Relaxed structures from a DFT study of Sc(Me-amd)Cp2 adsorbed on Al/Sc-terminated Al3Sc(111) precovered with 2.0 (Cp) per nm²

They can include metastable forms and reference structures, such as a clean host or a free molecule. Learned potentials proposed many of the starting structures, and made any amorphous part.

A slab (Al84C34H39N2Sc29), relaxed in rev-vdW-DF2 with the first 56 atoms held:
188
Lattice="15.3199 0 0 -7.66 13.2674 0 0 0 30" pbc="T T F"
Sc 0 0 6
Al 7.66 0 6
Al 2.736 0.948 6
Al 10.396 0.948 6
Sc 5.471 1.895 6
Al 13.131 1.895 6
Al 0.547 2.843 6
Al 8.207 2.843 6
Al 3.283 3.791 6
Sc 10.943 3.791 6
Al -1.641 4.738 6
Al 6.019 4.738 6
Sc 1.094 5.686 6
Al 8.754 5.686 6
Al -3.83 6.634 6
Al 3.83 6.634 6
Al -1.094 7.581 6
Sc 6.566 7.581 6
Al 1.641 8.529 6
Al 9.301 8.529 6
Sc -3.283 9.477 6
Al 4.377 9.477 6
Al -0.547 10.424 6
Al 7.113 10.424 6
Al -5.471 11.372 6
Sc 2.189 11.372 6
Al -2.736 12.32 6
Al 4.924 12.32 6
Al 6.019 0.316 8.364
Al 13.678 0.316 8.364
Al 1.094 1.264 8.364
Sc 8.754 1.264 8.364
Al 3.83 2.211 8.364
Al 11.49 2.211 8.364
Sc -1.094 3.159 8.364
Al 6.566 3.159 8.364
Al 1.641 4.107 8.364
Al 9.301 4.107 8.364
Sc 4.377 5.054 8.364
Al 12.037 5.054 8.364
Al -0.547 6.002 8.364
Al 7.113 6.002 8.364
Al 2.189 6.95 8.364
Sc 9.848 6.95 8.364
Al -2.736 7.897 8.364
Al 4.924 7.897 8.364
Sc 0 8.845 8.364
Al 7.66 8.845 8.364
Al -4.924 9.793 8.364
Al 2.736 9.793 8.364
Al -2.189 10.74 8.364
Sc 5.471 10.74 8.364
Al 0.547 11.688 8.364
Al 8.207 11.688 8.364
Sc -4.377 12.636 8.364
Al 3.283 12.636 8.364
Sc 12.046 0.643 10.708
Sc 2.2 2.525 10.689
Al 4.922 3.507 10.748
Sc 7.657 4.428 10.727
Sc -2.19 6.317 10.685
Sc 3.29 8.218 10.689
Sc 8.747 10.105 10.721
Sc -1.092 12.007 10.726
Al 4.347 0.602 10.759
Al -0.53 1.575 10.807
Al 7.169 1.583 10.769
Al 9.856 2.547 10.832
Al 12.575 3.492 10.809
Al 0.02 4.428 10.805
Al 2.72 5.378 10.814
Al 10.396 5.363 10.824
Al 5.45 6.29 10.759
Al 0.551 7.257 10.822
Al 8.255 7.254 10.763
Al -4.367 8.24 10.805
Al -1.652 9.152 10.819
Al 5.999 9.208 10.76
Al 1.11 10.113 10.816
Al -3.825 11.046 10.82
Al 3.804 11.06 10.804
Al 6.573 12.015 10.834
Al 1.652 12.944 10.833
Al -6.037 12.963 10.808
Sc 5.477 1.916 13.049
Al -3.872 6.704 13.049
Sc 6.565 7.579 13.049
Al -0.527 10.343 13.049
Al -5.458 11.463 13.047
Al 10.348 0.98 13.1
Al 13.173 1.976 13.055
Al 0.519 2.843 13.068
Al 3.373 3.769 13.096
Al -1.566 4.727 13.063
Al 3.913 6.639 13.119
Al -1.06 7.585 13.132
Al 1.606 8.514 13.076
Al 7.053 10.363 13.148
Al 4.884 12.245 13.056
Al -2.766 12.421 13.132
Al 7.639 0.089 13.159
Al 2.774 0.952 13.191
Al 8.177 2.817 13.183
Al 8.734 5.763 13.156
Al 9.263 8.484 13.165
Al 4.418 9.466 13.175
Al 6.018 4.748 13.307
Sc 10.957 3.838 13.653
Sc 1.16 5.666 13.689
Sc -3.302 9.538 13.655
Sc 2.146 11.373 13.702
Sc 7.606 13.252 13.671
H 3.676 5.274 15.686
C 14.005 0.4 15.838
H 1.854 3.299 15.798
C 1.631 4.362 15.838
C 11.867 4.822 15.802
C 10.462 5.04 15.841
C 2.601 5.408 15.761
H -2.679 5.586 15.775
C -4.152 10.635 15.792
C -2.74 10.769 15.806
H -4.847 11.467 15.795
H 5.856 11.477 15.789
H -2.212 11.719 15.829
C 6.598 12.271 15.802
H 9.083 0.333 15.946
H 13.025 0.869 15.852
H 13.07 2.946 15.938
C 12.097 3.425 15.885
C 9.827 3.773 15.929
H 9.963 6.006 15.865
C 1.924 6.655 15.93
C -4.469 9.257 15.898
H 1.169 9.261 15.949
C -2.179 9.47 15.928
C 1.581 10.264 15.918
H -0.262 11.533 15.881
C 0.819 11.46 15.864
C 7.999 12.077 15.89
C 1.717 12.555 15.908
C 0.957 0.086 15.996
C -0.068 1.066 15.965
C 10.839 2.775 15.959
H 8.756 3.604 16.023
C 0.35 4.965 16.04
H 2.412 7.624 15.968
C -3.246 8.537 15.978
H 9.853 8.831 15.984
H -1.121 9.242 16.023
C 2.953 10.618 15.987
H 8.482 11.106 15.957
C 3.036 12.038 15.979
H 2.019 0.282 16.126
H 10.682 1.709 16.092
H 0.067 2.139 16.07
H -0.595 4.443 16.147
C 0.532 6.382 16.093
H -3.153 7.467 16.133
H 3.792 9.93 16.082
H 3.942 12.621 16.095
H -0.256 7.114 16.253
H 5.83 4.6 16.998
H 3.966 2.361 17.17
H 4.972 7.335 17.232
C 5.659 4.595 18.091
Sc 1.721 5.412 18.144
C 3.57 2.542 18.19
H 2.648 1.952 18.297
C 4.554 7.296 18.259
N 3.27 3.936 18.437
C 4.211 4.887 18.373
H 3.948 8.201 18.404
H 5.955 3.608 18.467
H -1.433 5.089 18.509
H 6.316 5.358 18.528
N 3.727 6.131 18.485
H 4.303 2.133 18.909
H -0.466 7.578 18.922
H 5.402 7.357 18.965
C -0.573 5.348 19.125
C -0.064 6.657 19.341
H 0.097 3.359 19.901
C 0.222 4.44 19.867
C 1.039 6.554 20.228
C 1.22 5.186 20.548
H 1.656 7.378 20.58
H 2.006 4.775 21.175
